Crystal & Case & Method & Remark & Vacuum level at the polarization's positive face minus that at its negative face [eV] \\
\hline
substrate-free ZrO2 film with a thickness of 7 cation layers, cut parallel to the (101) plane of the polar Pca21 crystal & polar axis c, bare & r2SCAN+rVV10 & not checked against measurements; it may have no barrier to the lower form; only metastable & -1.80 \\
substrate-free Hf0.5Zr0.5O2 film with a thickness of 8 cation layers, cut parallel to the (011) plane of the polar Pca21 crystal & polar axis c, Hf and Zr in alternate planes, with 3 × (O replaced by NH) on each face per 37 Å² cell & r2SCAN on r2SCAN+rVV10 geometries & not checked against measurements; it may have no barrier to the lower form; sensitive to the arrangement of H; only metastable & -0.63 \\